Relaxed structures from a DFT study of MoOF4 adsorbed on Mo(110) precovered with 10.7 CO per nm²

They can include metastable forms and reference structures, such as a clean host or a free molecule. Learned potentials proposed many of the starting structures, and made any amorphous part.

A slab (C12F4Mo65O13), relaxed in rev-vdW-DF2 with the first 32 atoms held:
94
Lattice="10.9074 0 0 -3.6358 10.2836 0 0 0 27.5" pbc="T T F"
Mo 0 0 6
Mo 2.727 0 6
Mo 5.454 0 6
Mo 8.181 0 6
Mo -0.909 2.571 6
Mo 1.818 2.571 6
Mo 4.545 2.571 6
Mo 7.272 2.571 6
Mo -1.818 5.142 6
Mo 0.909 5.142 6
Mo 3.636 5.142 6
Mo 6.363 5.142 6
Mo -2.727 7.713 6
Mo 0 7.713 6
Mo 2.727 7.713 6
Mo 5.454 7.713 6
Mo 0.909 1.285 8.226
Mo 3.636 1.285 8.226
Mo 6.363 1.285 8.226
Mo 9.089 1.285 8.226
Mo 0 3.856 8.226
Mo 2.727 3.856 8.226
Mo 5.454 3.856 8.226
Mo 8.181 3.856 8.226
Mo -0.909 6.427 8.226
Mo 1.818 6.427 8.226
Mo 4.545 6.427 8.226
Mo 7.272 6.427 8.226
Mo -1.818 8.998 8.226
Mo 0.909 8.998 8.226
Mo 3.636 8.998 8.226
Mo 6.363 8.998 8.226
Mo 8.171 0.021 10.446
Mo 7.271 2.585 10.435
Mo 0.917 5.127 10.437
Mo 3.637 5.15 10.444
Mo 6.358 5.136 10.428
Mo 2.746 7.718 10.438
Mo 8.164 7.7 10.403
Mo 2.724 0.008 10.474
Mo 5.439 0 10.486
Mo -0.905 2.572 10.467
Mo 1.824 2.556 10.477
Mo 4.533 2.57 10.47
Mo -1.806 5.163 10.468
Mo 0.031 7.699 10.462
Mo 5.458 7.731 10.451
Mo 7.259 10.272 10.48
Mo -1.785 8.899 12.524
Mo -0.868 6.461 12.646
Mo 6.289 1.255 12.684
Mo 9.004 1.308 12.717
Mo 5.382 3.808 12.698
Mo 0.017 3.909 12.704
Mo 2.714 3.859 12.673
Mo 8.139 3.852 12.703
Mo 1.822 6.442 12.653
Mo 4.514 6.398 12.691
Mo 7.244 6.422 12.657
Mo 0.961 8.994 12.662
Mo 3.648 8.977 12.671
Mo 6.379 9.067 12.663
Mo 0.893 1.328 12.807
Mo 3.589 1.287 12.816
O -2.931 9.833 13.933
C 7.627 5.141 14.411
C 6.81 7.421 14.382
C 9.254 0.356 14.509
C 8.403 2.763 14.471
C -0.412 4.802 14.482
F -1.402 7.84 14.538
C 6.377 0.537 14.581
C 0.405 2.22 14.58
C 5.533 3.133 14.611
C 4.666 5.721 14.604
C 3.92 8.344 14.579
C 2.615 3.848 14.725
C 1.7 6.633 14.686
Mo -1.031 9.912 14.73
F 0.723 9.063 14.868
F 3.637 1.304 14.975
O 6.76 7.737 15.499
O 9.343 0.099 15.634
O 8.388 2.675 15.634
O -0.556 5.07 15.606
O 7.608 5.165 15.58
O 6.361 0.375 15.725
O 0.251 2.364 15.721
O 3.985 8.228 15.729
O 5.555 2.994 15.757
O 4.718 5.607 15.754
O 1.66 6.693 15.833
O 2.584 3.832 15.873
F 1.692 0.153 16.293

A slab (C12F4Mo65O13), relaxed in rev-vdW-DF2 with the first 32 atoms held:
94
Lattice="10.9074 0 0 -3.6358 10.2836 0 0 0 27.5" pbc="T T F"
Mo 0 0 6
Mo 2.727 0 6
Mo 5.454 0 6
Mo 8.181 0 6
Mo -0.909 2.571 6
Mo 1.818 2.571 6
Mo 4.545 2.571 6
Mo 7.272 2.571 6
Mo -1.818 5.142 6
Mo 0.909 5.142 6
Mo 3.636 5.142 6
Mo 6.363 5.142 6
Mo -2.727 7.713 6
Mo 0 7.713 6
Mo 2.727 7.713 6
Mo 5.454 7.713 6
Mo 0.909 1.285 8.226
Mo 3.636 1.285 8.226
Mo 6.363 1.285 8.226
Mo 9.089 1.285 8.226
Mo 0 3.856 8.226
Mo 2.727 3.856 8.226
Mo 5.454 3.856 8.226
Mo 8.181 3.856 8.226
Mo -0.909 6.427 8.226
Mo 1.818 6.427 8.226
Mo 4.545 6.427 8.226
Mo 7.272 6.427 8.226
Mo -1.818 8.998 8.226
Mo 0.909 8.998 8.226
Mo 3.636 8.998 8.226
Mo 6.363 8.998 8.226
Mo 5.454 0.015 10.439
Mo 1.817 2.574 10.436
Mo 4.534 2.571 10.445
Mo 9.999 2.557 10.434
Mo 0.923 5.142 10.438
Mo 6.331 5.134 10.416
Mo 5.46 7.71 10.437
Mo 7.28 2.59 10.463
Mo -1.794 5.129 10.462
Mo 3.627 5.155 10.451
Mo -2.729 7.721 10.471
Mo -0.015 7.71 10.486
Mo 2.733 7.719 10.462
Mo -3.627 10.276 10.472
Mo -0.916 10.281 10.461
Mo 4.552 10.28 10.459
Mo 7.294 6.337 12.529
Mo 5.401 3.798 12.649
Mo -0.003 3.857 12.645
Mo 8.188 3.873 12.644
Mo 3.558 1.244 12.692
Mo 6.305 1.239 12.688
Mo 0.889 1.289 12.667
Mo 9.088 1.328 12.693
Mo 2.688 3.827 12.695
Mo -0.862 6.412 12.658
Mo 1.799 6.392 12.684
Mo 0.835 8.967 12.674
Mo 3.557 8.974 12.696
Mo 4.531 6.383 12.77
Mo -1.866 9.002 12.815
Mo 6.337 9.042 12.779
O 6.179 7.314 13.928
C 6.554 0.32 14.501
C 8.66 2.239 14.465
C 5.788 2.922 14.458
C 4.714 5.343 14.542
F 7.636 5.309 14.541
C 3.768 8.087 14.534
C 5.842 9.977 14.538
C 3.759 0.68 14.637
C 2.872 3.253 14.64
C 1.964 5.865 14.643
C 0.894 8.357 14.612
C 0.844 1.27 14.72
C -0.123 4.025 14.68
Mo 8.074 7.357 14.733
F -1.095 6.476 14.867
F -1.786 9.031 14.964
O 8.527 2.496 15.593
O 5.845 2.803 15.614
O 6.573 0.191 15.657
O 4.813 5.25 15.693
O 3.83 7.897 15.675
O 5.704 10.1 15.685
O 3.779 0.558 15.784
O 2.903 3.145 15.79
O -0.174 4.072 15.827
O 1.994 5.753 15.791
O 0.862 8.215 15.758
O 0.821 1.256 15.869
F 7.164 7.931 16.278

A slab (C12F4Mo65O13), relaxed in rev-vdW-DF2 with the first 32 atoms held:
94
Lattice="10.9074 0 0 -3.6358 10.2836 0 0 0 27.5" pbc="T T F"
Mo 0 0 6
Mo 2.727 0 6
Mo 5.454 0 6
Mo 8.181 0 6
Mo -0.909 2.571 6
Mo 1.818 2.571 6
Mo 4.545 2.571 6
Mo 7.272 2.571 6
Mo -1.818 5.142 6
Mo 0.909 5.142 6
Mo 3.636 5.142 6
Mo 6.363 5.142 6
Mo -2.727 7.713 6
Mo 0 7.713 6
Mo 2.727 7.713 6
Mo 5.454 7.713 6
Mo 0.909 1.285 8.226
Mo 3.636 1.285 8.226
Mo 6.363 1.285 8.226
Mo 9.089 1.285 8.226
Mo 0 3.856 8.226
Mo 2.727 3.856 8.226
Mo 5.454 3.856 8.226
Mo 8.181 3.856 8.226
Mo -0.909 6.427 8.226
Mo 1.818 6.427 8.226
Mo 4.545 6.427 8.226
Mo 7.272 6.427 8.226
Mo -1.818 8.998 8.226
Mo 0.909 8.998 8.226
Mo 3.636 8.998 8.226
Mo 6.363 8.998 8.226
Mo 8.168 0.022 10.445
Mo 7.269 2.585 10.436
Mo 0.915 5.126 10.439
Mo 3.635 5.149 10.444
Mo 6.356 5.136 10.427
Mo 2.743 7.717 10.439
Mo 5.454 7.731 10.448
Mo 8.161 7.698 10.401
Mo 2.721 0.006 10.475
Mo -0.906 2.572 10.467
Mo 1.822 2.555 10.478
Mo 4.531 2.568 10.47
Mo -1.808 5.162 10.467
Mo 0.029 7.697 10.463
Mo 1.8 10.283 10.486
Mo 7.256 10.271 10.48
Mo -1.795 8.893 12.524
Mo -0.876 6.455 12.644
Mo 6.28 1.251 12.684
Mo 8.993 1.301 12.715
Mo 5.375 3.802 12.697
Mo 8.13 3.845 12.704
Mo 0.007 3.9 12.703
Mo 2.708 3.851 12.675
Mo 1.816 6.434 12.655
Mo 4.507 6.392 12.689
Mo 7.232 6.413 12.655
Mo 0.952 8.992 12.665
Mo 3.639 8.972 12.668
Mo 6.37 9.061 12.662
Mo 0.882 1.32 12.807
Mo 3.582 1.282 12.819
O -2.952 9.822 13.93
C 7.566 5.131 14.409
C 6.755 7.408 14.373
C 9.209 0.332 14.503
C 8.345 2.746 14.47
C -0.478 4.775 14.475
F -1.424 7.837 14.538
C 6.33 0.568 14.594
C 0.349 2.196 14.574
C 5.462 3.162 14.628
C 4.578 5.74 14.617
C 3.84 8.356 14.592
C 2.535 3.85 14.72
C 1.616 6.628 14.68
Mo -1.055 9.91 14.732
F 0.702 9.068 14.87
F 3.606 1.307 14.977
O 6.69 7.722 15.491
O 9.289 0.076 15.629
O 8.316 2.652 15.633
O -0.636 5.038 15.598
O 7.53 5.147 15.578
O 6.306 0.41 15.739
O 0.179 2.337 15.714
O 3.88 8.24 15.742
O 5.471 3.026 15.773
O 4.609 5.626 15.766
O 1.554 6.685 15.827
O 2.484 3.833 15.868
F 1.66 0.157 16.288

A slab (C12F4Mo65O13), relaxed in rev-vdW-DF2 with the first 32 atoms held:
94
Lattice="10.9074 0 0 -3.6358 10.2836 0 0 0 27.5" pbc="T T F"
Mo 0 0 6
Mo 2.727 0 6
Mo 5.454 0 6
Mo 8.181 0 6
Mo -0.909 2.571 6
Mo 1.818 2.571 6
Mo 4.545 2.571 6
Mo 7.272 2.571 6
Mo -1.818 5.142 6
Mo 0.909 5.142 6
Mo 3.636 5.142 6
Mo 6.363 5.142 6
Mo -2.727 7.713 6
Mo 0 7.713 6
Mo 2.727 7.713 6
Mo 5.454 7.713 6
Mo 0.909 1.285 8.226
Mo 3.636 1.285 8.226
Mo 6.363 1.285 8.226
Mo 9.089 1.285 8.226
Mo 0 3.856 8.226
Mo 2.727 3.856 8.226
Mo 5.454 3.856 8.226
Mo 8.181 3.856 8.226
Mo -0.909 6.427 8.226
Mo 1.818 6.427 8.226
Mo 4.545 6.427 8.226
Mo 7.272 6.427 8.226
Mo -1.818 8.998 8.226
Mo 0.909 8.998 8.226
Mo 3.636 8.998 8.226
Mo 6.363 8.998 8.226
Mo 8.168 0.024 10.444
Mo 7.269 2.586 10.435
Mo 0.916 5.127 10.439
Mo 3.635 5.15 10.444
Mo 6.355 5.137 10.426
Mo 2.743 7.718 10.439
Mo 5.453 7.733 10.447
Mo 8.161 7.699 10.401
Mo 2.721 0.007 10.475
Mo 5.435 0 10.486
Mo -0.907 2.573 10.468
Mo 1.821 2.555 10.478
Mo 4.531 2.57 10.47
Mo -1.808 5.163 10.467
Mo 0.029 7.698 10.463
Mo 7.255 10.273 10.48
Mo -1.797 8.894 12.523
Mo -0.876 6.458 12.644
Mo 6.279 1.252 12.684
Mo 8.992 1.305 12.717
Mo 5.374 3.803 12.697
Mo 0.007 3.902 12.703
Mo 2.708 3.853 12.676
Mo 8.131 3.851 12.704
Mo 1.816 6.436 12.655
Mo 4.507 6.394 12.689
Mo 7.232 6.418 12.651
Mo 0.951 8.995 12.665
Mo 3.639 8.973 12.668
Mo 6.368 9.063 12.661
Mo 0.882 1.321 12.809
Mo 3.581 1.284 12.817
O -2.953 9.823 13.931
C 7.566 5.108 14.406
C 6.757 7.404 14.372
C 9.205 0.332 14.503
C 8.344 2.734 14.468
C -0.485 4.771 14.476
F -1.426 7.834 14.535
C 6.325 0.565 14.593
C 0.35 2.192 14.578
C 5.455 3.157 14.626
C 4.579 5.738 14.614
C 3.837 8.351 14.59
C 2.526 3.86 14.72
C 1.602 6.633 14.678
Mo -1.058 9.911 14.731
F 0.699 9.071 14.87
F 3.597 1.31 14.978
O 6.69 7.721 15.489
O 9.285 0.074 15.629
O 8.311 2.649 15.631
O -0.644 5.035 15.598
O 7.523 5.14 15.575
O 6.301 0.407 15.738
O 0.179 2.334 15.717
O 3.875 8.235 15.74
O 5.463 3.02 15.771
O 4.61 5.624 15.764
O 1.534 6.691 15.824
O 2.474 3.846 15.867
F 1.659 0.142 16.294

A slab (C12F4Mo65O13), relaxed in rev-vdW-DF2 with the first 32 atoms held:
94
Lattice="10.9074 0 0 -3.6358 10.2836 0 0 0 27.5" pbc="T T F"
Mo 0 0 6
Mo 2.727 0 6
Mo 5.454 0 6
Mo 8.181 0 6
Mo -0.909 2.571 6
Mo 1.818 2.571 6
Mo 4.545 2.571 6
Mo 7.272 2.571 6
Mo -1.818 5.142 6
Mo 0.909 5.142 6
Mo 3.636 5.142 6
Mo 6.363 5.142 6
Mo -2.727 7.713 6
Mo 0 7.713 6
Mo 2.727 7.713 6
Mo 5.454 7.713 6
Mo 0.909 1.285 8.226
Mo 3.636 1.285 8.226
Mo 6.363 1.285 8.226
Mo 9.089 1.285 8.226
Mo 0 3.856 8.226
Mo 2.727 3.856 8.226
Mo 5.454 3.856 8.226
Mo 8.181 3.856 8.226
Mo -0.909 6.427 8.226
Mo 1.818 6.427 8.226
Mo 4.545 6.427 8.226
Mo 7.272 6.427 8.226
Mo -1.818 8.998 8.226
Mo 0.909 8.998 8.226
Mo 3.636 8.998 8.226
Mo 6.363 8.998 8.226
Mo 5.442 0.008 10.418
Mo 7.259 2.578 10.415
Mo 9.079 5.151 10.416
Mo -0.012 7.721 10.418
Mo 8.181 0 10.488
Mo -0.908 2.57 10.487
Mo 1.838 2.557 10.458
Mo 4.548 2.569 10.459
Mo 0.909 5.141 10.487
Mo 3.655 5.128 10.458
Mo 6.365 5.14 10.457
Mo -2.724 7.711 10.459
Mo 2.727 7.713 10.488
Mo 5.474 7.699 10.459
Mo -3.616 10.269 10.458
Mo -0.905 10.281 10.458
Mo 9.065 1.303 12.626
Mo -0.025 3.874 12.626
Mo 8.184 3.855 12.65
Mo 1.791 6.446 12.625
Mo 3.61 9.017 12.626
Mo 0.918 1.28 12.684
Mo 3.656 1.272 12.711
Mo 6.367 1.284 12.659
Mo 5.473 3.843 12.712
Mo 2.734 3.852 12.685
Mo -0.906 6.425 12.66
Mo 4.551 6.423 12.684
Mo 7.29 6.414 12.712
Mo -1.798 8.984 12.711
Mo 0.912 8.997 12.661
Mo 6.369 8.993 12.685
C -0.037 1.954 14.334
C 1.784 4.524 14.342
C 3.6 7.095 14.339
C 5.418 9.665 14.342
C 2.975 1.75 14.573
C 7.92 4.048 14.649
C 4.782 4.325 14.568
C 6.606 6.904 14.568
C -2.476 9.466 14.573
C 6.155 1.432 14.694
C -1.108 6.58 14.695
C 0.712 9.146 14.696
O -0.421 2.224 15.41
O 1.412 4.789 15.422
O 3.227 7.358 15.42
O 5.043 9.928 15.421
O 2.783 1.885 15.71
O 4.592 4.461 15.706
O 6.415 7.037 15.706
O -2.667 9.602 15.71
O 6.077 1.484 15.843
O 7.819 4.122 15.804
O -1.18 6.638 15.844
O 0.643 9.197 15.845
F 8.491 2.077 17.774
F -0.945 4.158 17.785
F 6.46 3.511 18.333
F 7.93 5.591 18.34
Mo 8.289 3.777 18.498
O 8.584 3.561 20.122

A slab (C12F4Mo65O13), relaxed in rev-vdW-DF2 with the first 32 atoms held:
94
Lattice="10.9074 0 0 -3.6358 10.2836 0 0 0 27.5" pbc="T T F"
Mo 0 0 6
Mo 2.727 0 6
Mo 5.454 0 6
Mo 8.181 0 6
Mo -0.909 2.571 6
Mo 1.818 2.571 6
Mo 4.545 2.571 6
Mo 7.272 2.571 6
Mo -1.818 5.142 6
Mo 0.909 5.142 6
Mo 3.636 5.142 6
Mo 6.363 5.142 6
Mo -2.727 7.713 6
Mo 0 7.713 6
Mo 2.727 7.713 6
Mo 5.454 7.713 6
Mo 0.909 1.285 8.226
Mo 3.636 1.285 8.226
Mo 6.363 1.285 8.226
Mo 9.089 1.285 8.226
Mo 0 3.856 8.226
Mo 2.727 3.856 8.226
Mo 5.454 3.856 8.226
Mo 8.181 3.856 8.226
Mo -0.909 6.427 8.226
Mo 1.818 6.427 8.226
Mo 4.545 6.427 8.226
Mo 7.272 6.427 8.226
Mo -1.818 8.998 8.226
Mo 0.909 8.998 8.226
Mo 3.636 8.998 8.226
Mo 6.363 8.998 8.226
Mo 0.005 0.01 10.443
Mo 1.803 2.598 10.449
Mo 7.267 2.563 10.431
Mo 0.004 7.712 10.436
Mo 2.718 7.711 10.444
Mo 1.823 10.255 10.426
Mo 4.548 10.269 10.396
Mo 2.74 0.031 10.455
Mo -0.913 2.583 10.456
Mo 4.545 2.571 10.479
Mo 0.912 5.135 10.47
Mo 6.381 5.124 10.5
Mo 9.085 5.145 10.485
Mo 3.639 5.155 10.471
Mo 5.459 7.701 10.452
Mo 8.159 7.715 10.468
Mo 6.37 1.247 12.578
Mo 3.634 1.267 12.608
Mo -0.936 6.425 12.644
Mo 4.584 6.435 12.598
Mo 6.335 9.001 12.646
Mo 0.891 1.283 12.683
Mo 9.091 1.31 12.662
Mo 2.775 3.847 12.717
Mo 8.152 3.798 12.683
Mo 5.481 3.876 12.69
Mo 7.228 6.462 12.726
Mo -1.851 8.975 12.687
Mo 0.913 9.023 12.687
Mo 3.627 8.977 12.658
Mo -0.011 3.87 12.759
Mo 1.808 6.427 12.757
C -1.532 4.904 14.019
C 3.087 5.739 14.277
C 3.654 3.034 14.356
F 6.838 3.854 14.43
C 0.932 6.893 14.525
C -1.782 8.166 14.531
C 0.587 9.77 14.543
C 1.4 0.709 14.561
C 6.529 1.259 14.63
C 0.818 3.594 14.599
C 9.458 1.585 14.654
C 3.437 8.703 14.683
C 6.302 8.96 14.698
F 7.035 6.33 14.867
O -1.761 4.982 15.3
O 3.439 5.695 15.402
O 3.967 2.767 15.453
O 1.531 0.606 15.709
O 1.033 3.572 15.738
O 0.689 6.937 15.66
O -1.801 7.941 15.67
O 0.502 10.005 15.677
O 6.566 1.276 15.779
O 9.578 1.706 15.796
O 3.354 8.574 15.825
O 6.311 8.939 15.848
Mo 7.564 5.102 16.409
F 5.736 5.017 16.661
F 7.811 3.443 17.176
O 8.075 6.143 17.6
